First-principles data

Formula; Case; Theory; r(Ge–O_leaving) [Å]; abs(ν_imag) [cm^-1]
second transition state in Ge-O bond breaking of Ge(OH)3-OGe(OH)3 (a GeO2 cluster) by H3O⁺-driven acid hydrolysis in water; "4 further explicit waters, etchant at 1 mol/L, associative path; at this point: H transfer"; B3LYP-D4/C-PCM; 1.926; 502